Calculated properties

AlN, (Ge_{Al}–O_{N}) defect complex, charge -1, spin 1/2, about C1 symmetry, nucleus: O with 3 Al at 1.77 to 1.84 Å, part of the defect, 2.59 Å from the atom with the most spin by r²SCAN on HSE06 geometries (remark: this charge is never the stable one; in a test radical the isotropic part was over 25% off the all-electron value) => isotropic ¹⁷O hyperfine constant A_iso 1.83 MHz, axial component of the ¹⁷O hyperfine tensor, (A∥ − A_iso)/2 -3.60 MHz
alpha-quartz SiO2 in P3221, No. 154, (Hf_{Si}–O_{i}) defect complex, charge +2, spin 1, about C1 symmetry, nucleus: O with 2 Si at 1.61 to 1.62 Å, 2.57 Å from the atom with the most spin by r²SCAN on HSE06 geometries (remark: in a test radical the isotropic part was over 25% off the all-electron value) => isotropic ¹⁷O hyperfine constant A_iso -2.83 MHz, axial component of the ¹⁷O hyperfine tensor, (A∥ − A_iso)/2 -2.04 MHz
baddeleyite (ZrO2), (F_{O}–Sc_{Zr}) defect complex, charge +1, spin 1/2, on the O site with 3 Zr at a mean 2.09 Å, about C1 symmetry, nucleus: O with 3 Zr at 2.04 to 2.22 Å, 2.69 Å from the atom with the most spin by HSE => isotropic ¹⁷O hyperfine constant A_iso -11.7 MHz, axial component of the ¹⁷O hyperfine tensor, (A∥ − A_iso)/2 -11.0 MHz, ¹⁷O quadrupole coupling constant -1.59 MHz, ηQ 0.72, net spin within the atom's Voronoi cell 0.063 electrons, net s-electron spin within the atom's projector augmented-wave sphere 0.002 electrons
sinoite (Si2N2O), point defect Ni_{Si}, charge 0, spin 2, about C1 symmetry, nucleus: O with 2 Si at 1.61 to 1.63 Å, 3.77 Å from the atom with the most spin by PBEsol on HSE06 geometries => isotropic ¹⁷O hyperfine constant A_iso -2.23 MHz, axial component of the ¹⁷O hyperfine tensor, (A∥ − A_iso)/2 -0.92 MHz, ¹⁷O quadrupole coupling constant -4.82 MHz, net spin within the atom's Voronoi cell 0.022 electrons
m-HfO2, vanadium incorporated on the Hf sublattice, charge 0, spin 1/2, about C1 symmetry, nucleus: O with 1 V at 1.95 Å and 2 Hf at 2.05 to 2.06 Å, 1.95 Å from the atom with the most spin by HSE => isotropic ¹⁷O hyperfine constant A_iso 3.25 MHz, axial component of the ¹⁷O hyperfine tensor, (A∥ − A_iso)/2 -3.45 MHz, ¹⁷O quadrupole coupling constant -2.58 MHz, ηQ 0.69, net spin within the atom's Voronoi cell -0.001 electrons, net s-electron spin within the atom's projector augmented-wave sphere -0.001 electrons
ZnO, point defect Re_{Zn}, charge +3, spin 1, about C3v symmetry, nucleus: O with 3 Zn at 1.98 to 1.99 Å and 1 Re at 2.10 Å, 2.1 Å from the atom with the most spin by r²SCAN on HSE06 geometries (remark: in a test radical the isotropic part was over 25% off the all-electron value) => isotropic ¹⁷O hyperfine constant A_iso -1.32 MHz, axial component of the ¹⁷O hyperfine tensor, (A∥ − A_iso)/2 1.34 MHz
alpha-Al2O3 in R-3c, No. 167, (Ca_{Al}–F_{O}) defect complex, charge +2, spin 1, about C1 symmetry, nucleus: O with 3 Al at 1.86 to 1.96 Å, 1 O at 2.13 Å and 1 Ca at 2.14 Å, 2.13 Å from the atom with the most spin, mean of 2 alike by PBEsol on HSE06 geometries => isotropic ¹⁷O hyperfine constant A_iso -21.5 MHz, axial component of the ¹⁷O hyperfine tensor, (A∥ − A_iso)/2 -29.5 MHz, ¹⁷O quadrupole coupling constant -4.94 MHz, net spin within the atom's Voronoi cell 0.366 electrons
rutile GeO2 in P42/mnm, No. 136, (N_{O}–N_{O}) defect complex, charge -1, spin 1/2, about C1 symmetry, nucleus: O with 3 Ge at 1.87 to 1.93 Å, 2.68 Å from the atom with the most spin by DD-PBE0 on HSE06 geometries => isotropic ¹⁷O hyperfine constant A_iso -7.34 MHz, axial component of the ¹⁷O hyperfine tensor, (A∥ − A_iso)/2 -3.43 MHz, ¹⁷O quadrupole coupling constant 7.78 MHz, net spin within the atom's Voronoi cell 0.018 electrons
β-Ga2O3, (Fe_{Ga}–Mg_{Ga}) defect complex, charge 0, spin 2, on the Ga site with 6 O at a mean 2.00 Å and the Ga site with 6 O at a mean 2.00 Å, about C1 symmetry, nucleus: O with 2 Ga at 1.87 to 1.99 Å and 1 Fe at 1.89 Å, 1.89 Å from the atom with the most spin by DD-PBE0 on HSE06 geometries => isotropic ¹⁷O hyperfine constant A_iso -8.60 MHz, axial component of the ¹⁷O hyperfine tensor, (A∥ − A_iso)/2 -2.40 MHz, ¹⁷O quadrupole coupling constant 5.59 MHz, net spin within the atom's Voronoi cell 0.036 electrons
zircon (ZrSiO4), point defect La_{Zr}, charge +1, spin 1, about C1 symmetry, nucleus: O with 1 Si at 1.68 Å, 1 Zr at 2.23 Å and 1 La at 2.60 Å, 5.15 Å from the atom with the most spin by DD-PBE0 on HSE06 geometries (remark: the defect's images may have set the spin's place) => isotropic ¹⁷O hyperfine constant A_iso -29.5 MHz, axial component of the ¹⁷O hyperfine tensor, (A∥ − A_iso)/2 -42.6 MHz, ¹⁷O quadrupole coupling constant -8.96 MHz, net spin within the atom's Voronoi cell 0.536 electrons
hexagonal La2O3 in P-3m1, No. 164, point defect Sc_{La}, charge +1, spin 1/2, about Cs symmetry, nucleus: O with 4 La at 2.38 to 2.46 Å, 3.0 Å from the atom with the most spin, mean of 2 alike by DD-PBE0 on HSE06 geometries => isotropic ¹⁷O hyperfine constant A_iso -2.23 MHz, axial component of the ¹⁷O hyperfine tensor, (A∥ − A_iso)/2 -3.92 MHz, ¹⁷O quadrupole coupling constant -0.72 MHz, net spin within the atom's Voronoi cell 0.021 electrons
MgO, point defect Fe_{Mg}, charge +2, spin 2, about D4h symmetry, nucleus: O with 1 Fe at 2.09 Å and 5 Mg at 2.11 to 2.16 Å, 2.09 Å from the atom with the most spin, mean of 2 alike by r²SCAN on HSE06 geometries (remark: in a test radical the isotropic part was over 25% off the all-electron value) => isotropic ¹⁷O hyperfine constant A_iso -16.5 MHz, axial component of the ¹⁷O hyperfine tensor, (A∥ − A_iso)/2 -4.62 MHz
anatase TiO2, (Y_{Ti}–Y_{Ti}) defect complex, charge -1, spin 1/2, about C1 symmetry, nucleus: O with 2 Ti at 2.05 to 2.25 Å and 1 Y at 2.37 Å, with the most spin by r²SCAN on HSE06 geometries (remark: in a test radical the isotropic part was over 25% off the all-electron value) => isotropic ¹⁷O hyperfine constant A_iso -98.3 MHz, axial component of the ¹⁷O hyperfine tensor, (A∥ − A_iso)/2 -126 MHz
rutile SnO2 in P42/mnm, N on O's site next to N on O's site, charge 0, spin 1, about C2h symmetry, nucleus: O with 3 Sn at 2.06 to 2.07 Å, 2.93 Å from the atom with the most spin, mean of 4 alike by PBEsol on HSE06 geometries => isotropic ¹⁷O hyperfine constant A_iso -0.55 MHz, axial component of the ¹⁷O hyperfine tensor, (A∥ − A_iso)/2 -1.77 MHz, ¹⁷O quadrupole coupling constant 6.26 MHz, net spin within the atom's Voronoi cell 0.020 electrons
cubic Y2O3 in Ia-3, Ca on Y's site next to Hf on Y's site, charge +1, spin 1/2, on the Y site with 6 O at a mean 2.28 Å and the Y site with 6 O at a mean 2.28 Å, about C1 symmetry, nucleus: O with 4 Y at 2.22 to 2.37 Å, 2.99 Å from the atom with the most spin by r²SCAN on HSE06 geometries (remark: in a test radical the isotropic part was over 25% off the all-electron value) => isotropic ¹⁷O hyperfine constant A_iso -10.1 MHz, axial component of the ¹⁷O hyperfine tensor, (A∥ − A_iso)/2 -10.7 MHz
ordered Hf0.5Zr0.5O2 in Pc, No. 7, (W_{Hf}–O_{i}) defect complex, polar orthorhombic phase, Hf and Zr in alternate (001) planes, charge +1, spin 1/2, about C1 symmetry, nucleus: O with 1 Hf at 1.97 Å and 2 Zr at 2.01 to 2.08 Å, 2.48 Å from the atom with the most spin by PBEsol on HSE06 geometries (remark: this charge is never the stable one) => isotropic ¹⁷O hyperfine constant A_iso -2.46 MHz, axial component of the ¹⁷O hyperfine tensor, (A∥ − A_iso)/2 -3.22 MHz, ¹⁷O quadrupole coupling constant 0.87 MHz, net spin within the atom's Voronoi cell 0.018 electrons
zircon-type HfSiO4, (Si_{Hf}–Si_{Hf}) defect complex, charge -1, spin 1/2, about C1 symmetry, nucleus: O with 2 Si at 1.68 to 1.79 Å and 1 Hf at 2.27 Å, 1.79 Å from the atom with the most spin by DD-PBE0 on HSE06 geometries (remark: this charge is never the stable one) => isotropic ¹⁷O hyperfine constant A_iso -33.8 MHz, axial component of the ¹⁷O hyperfine tensor, (A∥ − A_iso)/2 -8.65 MHz, ¹⁷O quadrupole coupling constant 4.66 MHz, net spin within the atom's Voronoi cell 0.050 electrons